a-SiO₂ slab with 4.1 surface OH per nm², reaction O-[C10H23Si]* + Hf(NMe2)4 → O-Hf(NMe2)3* + [C10H23Si]NMe2 (Hf(NMe2)4 = tetrakis(dimethylamido)hafnium) at a full inhibitor layer of (dimethylamino)dimethyl(octyl)silane (bound by SiMe2(nOct)(NMe2) + H* → SiC10H23* + C2H7N; 2.8 per nm²), less one molecule per cell,, in-plane cell area 1.45 nm², pressure of the gas 10 Pa by transition-state theory on optB88-vdW//r²SCAN+rVV10 (remark: not checked against measurements; a higher saddle may lie on the way; an unconfirmed saddle; one patch of a glass that a learned potential made; other bonds change too; the reference layer relaxed to a lower form; the separated products may be too high; the slab has a lower form; with estimated vibrations) => log₁₀ of the net reaction rate per surface site (s⁻¹) at 150 °C, side reactions ignored -24.2, log₁₀ of the net reaction rate per surface site (s⁻¹) at 250 °C, side reactions ignored -20.8, log₁₀ of the net reaction rate per surface site (s⁻¹) at 350 °C, side reactions ignored -18.4
a-HfO₂ slab with 6.7 surface OH per nm², reaction [C3H3N2]H* + Hf(NMe2)4 → [C3H3N2]Hf(NMe2)3* + HNMe2 (Hf(NMe2)4 = tetrakis(dimethylamido)hafnium) at a full inhibitor layer of imidazole (bound by imidazole + OH* → C3H3N2* + H2O; 3.3 per nm²), in-plane cell area 1.19 nm², pressure of the gas 10 Pa by transition-state theory on ωB97M-V//r²SCAN+rVV10 (remark: not checked against measurements; one patch of a glass that a learned potential made; with estimated vibrations) => log₁₀ of the net reaction rate per surface site (s⁻¹) at 150 °C, side reactions ignored 4.1, log₁₀ of the net reaction rate per surface site (s⁻¹) at 250 °C, side reactions ignored 4.0, log₁₀ of the net reaction rate per surface site (s⁻¹) at 350 °C, side reactions ignored 3.4
O-terminated TiN(111) with 1 ML O on the sites of the next N layer and H on 1/3 of the O atoms, reaction O-H* + HfCl4 → O-HfCl3* + HCl at a full inhibitor layer of 3-hexyne (bound by hexyne + H* → C6H11*; 3.1 per nm²), in-plane cell area 1.62 nm², pressure of the gas 10 Pa by transition-state theory on r²SCAN+rVV10 (remark: not checked against measurements; from a constrained structure, not a true saddle; the separated products may be too high; the true top may be higher; with estimated vibrations) => log₁₀ of the net reaction rate per surface site (s⁻¹) at 150 °C, side reactions ignored -13.9, log₁₀ of the net reaction rate per surface site (s⁻¹) at 250 °C, side reactions ignored -11.6, log₁₀ of the net reaction rate per surface site (s⁻¹) at 350 °C, side reactions ignored -10.0
clean Cu(111), reaction HfCp(OMe)3 → Hf(C5H5)(OMe)2* + OMe* (HfCp(OMe)3 = (cyclopentadienyl)trimethoxohafnium) at a full inhibitor layer of butanethiol (bound by BuSH → C4H9S* + ½ H2; 6.1 per nm²), less one molecule per cell,, in-plane cell area 1.48 nm², pressure of the gas 10 Pa by transition-state theory on r²SCAN+rVV10 (remark: not checked against measurements; a product has no bond to the surface, and might desorb; includes a rearrangement of the surface; the inhibitors move aside, over an unknown barrier; the product can fall back, so it assumes a further step that takes 1 s; with estimated vibrations) => log₁₀ of the net reaction rate per surface site (s⁻¹) at 150 °C, side reactions ignored -30.9, log₁₀ of the net reaction rate per surface site (s⁻¹) at 250 °C, side reactions ignored -28.1, log₁₀ of the net reaction rate per surface site (s⁻¹) at 350 °C, side reactions ignored -26.2
bare W(110), reaction C4H4N* + H2 → pyrrole + H* at a full inhibitor layer of pyrrole (bound by pyrrole → C4H4N* + ½ H2; 4.7 per nm²), 1.48 nm² cell, gas at 10 Pa by transition-state theory on rev-vdW-DF2//r²SCAN+rVV10 (remark: r2SCAN+rVV10 missed its lab check on layers' densities and losses; a barrierless path may exist; a lower path may exist; the loss may only thin the layer; the saddle may be that of another motion) => log₁₀ of the net reaction rate per surface site (s⁻¹) at 150 °C, side reactions ignored -7.9, log₁₀ of the net reaction rate per surface site (s⁻¹) at 250 °C, side reactions ignored -5.7, log₁₀ of the net reaction rate per surface site (s⁻¹) at 350 °C, side reactions ignored -4.3, log₁₀ of the net reaction rate per surface site (s⁻¹) at 450 °C, side reactions ignored -3.2
clean Ru(0001), reaction RuO4 → RuO3* + O* at a full inhibitor layer of (dimethylamino)dimethyl(octyl)silane (bound by SiMe2(nOct)(NMe2) → SiC12H28N* + ½ H2; 1.9 per nm²), in-plane cell area 1.57 nm², pressure of the gas 10 Pa by transition-state theory on r²SCAN+rVV10 (remark: not checked against measurements; an unconfirmed saddle; the adsorbed precursor is ionized, so this holds only at about one per cell; with estimated vibrations) => log₁₀ of the net reaction rate per surface site (s⁻¹) at 150 °C, side reactions ignored 4.3, log₁₀ of the net reaction rate per surface site (s⁻¹) at 250 °C, side reactions ignored 4.3, log₁₀ of the net reaction rate per surface site (s⁻¹) at 350 °C, side reactions ignored 4.2